First-principles data

compound; case; theory; remark; Ga 2p XPS binding energy shift vs. the mean over Ga atoms in the defect-free film [eV]
amorphous mixed oxide of indium, gallium and zinc in the atomic proportions 1:1:4; "Ga atom (with a share of the trapped electrons; neighbours O at 1.89, 1.90 and 2.00 Å; nearest metal Ga at 2.65 Å; 1.51 Å from the defect) at an O vacancy (charge 0; the missing O was bonded to 2 Ga and 2 Zn; nearest metals Ga at 1.5 Å, Ga at 1.6 Å, Zn at 2.5 Å, Zn at 2.8 Å and Zn at 3.3 Å)"; HSE06 ΔSCF on r2SCAN geometries; "not checked against measurements; a learned potential made the glass; includes a lasting rearrangement of the glass"; -0.54